DFT results

* Cu2Ag2Co3 [R3m]: DFT-PBEsol lowest optical phonon at the zone centre (negative if imaginary) 45.82 cm⁻¹
* ordered Sc2In0.5Al0.5, (11-20) slab, t ≈ 7 Å, outermost Al atoms replaced with Ge: DFT-PBEsol mean distance to the nearest neighbour 2.877 Å, height between the outermost atoms 5.141 Å, distance from a replaced site to the nearest atom of the rest of the film 2.697 Å
* MoCaO4 (110) surface [I4_1/amd], thickness t = 10.4 Å: DFT-PBEsol ionization energy 7.7 eV
* Sn3InCuAu [P3m1], substitutional gallium impurity at the tin site (site 4 of 6), 1 of 18 replaced: optPBE-vdW density of states within about 0.4 eV of the Fermi level 0.394 states/eV per atom
* Co2TiSi (110) surface [Fm-3m], thickness t = 6.0 Å: DFT-PBEsol surface energy 2.1 J/m2
* Cu2AgCo3 (11-20) surface [P3m1], thickness t = 6.4 Å: DFT (r2SCAN) mean distance to the nearest neighbour 2.410 Å, distance between the film's outermost nuclei 5.930 Å, shortest distance between two atoms 2.287 Å
* V2CoGa [P4/mmm], neutral Co-on-Ga antisite, 32-atom cell, from the pure elements: SOGGA11 defect formation energy 0.2 eV
* MoK2Cl4Br2 [C2/m]: WC density of states within about 0.4 eV of the Fermi level 0.413 states/eV per atom, spin polarisation near the Fermi level 99.86 %, largest spin moment on one atom 1.287 μB
* ZnCu2Br4 (101) surface [I-42m], thickness t = 5.0 Å: hybrid DFT (HSE06) mean distance to the nearest neighbour 2.369 Å, distance between the film's outermost nuclei 3.838 Å, shortest distance between two atoms 2.361 Å
* BaCoO3 [Cmcm], (100) surface, 11.4 Å film: DFT-PBEsol (remark: doubtful) work function 4.3 eV
* CuPdMg3 (100) surface [Cmcm], thickness t = 6.7 Å: hybrid DFT (HSE06) computed band gap 0.0 eV
* TaNb4 [I4/m]: r²SCAN+D3(BJ)-ATM density of states within about 0.2 eV of the Fermi level 1.400 states/eV per atom
* V2Pd9Ni [P4/mmm]: r²SCAN+rVV10 density of states within about 0.4 eV of the Fermi level 0.967 states/eV per atom, spin polarisation near the Fermi level 21.18 %, largest spin moment on one atom 1.537 μB
* ordered GaSe0.5S0.5 [R3m], nanosheet, 1 layer thick: HSE06@PBE (remark: doubtful) electron affinity 3.2 eV
* IrWO5 [Amm2]: DFT-PBEsol density of states within about 0.4 eV of the Fermi level 0.274 states/eV per atom
* ordered Cd0.2Zn0.8O (100) surface [I-4], thickness t = 3.7 Å: HSE03 ionization energy 6.9 eV
* Ba2GeBi2 [C2/m], (010) surface, 4.6 Å film: DFT (r2SCAN) computed band gap 0.0 eV
* NiPtCoFe (11-20) surface [R3m], thickness t = 7.8 Å: DFT-PBEsol mean distance to the nearest neighbour 2.401 Å, distance between the film's outermost nuclei 6.736 Å, shortest distance between two atoms 2.285 Å
* Mo2SSeTe2 [Pm], neutral sulfur on the molybdenum site (next to 1 S, 1 Se and 4 Te), pure-element reservoirs, 36-atom supercell: rVV10 defect formation energy 3.7 eV
* PtNb6B7 [P1], close dopant pair: DFT-PBEsol density of states within about 0.4 eV of the Fermi level 0.335 states/eV per atom, interaction energy of the pair (negative for attraction) -0.308 eV
* fergusonite NbLuO4 [C2/c], substitutional platinum impurity at the lutetium site, 1 of 4 replaced: DFT (LDA) computed gap between filled and empty levels 0.293 eV
* ScCoP [P31m], neutral Co vacancy, 27-atom cell, from the pure elements: DFT (r2SCAN) defect formation energy 0.8 eV
* BaIrNiSi2 [I-4m2], Ag substituting for Ir, 1 in 5: DFT-PBEsol density of states within about 0.4 eV of the Fermi level 0.566 states/eV per atom
* Al2CuNi2 (11-20) surface [P3m1], thickness t = 7.9 Å: r²SCAN+rVV10 surface energy 1.9 J/m2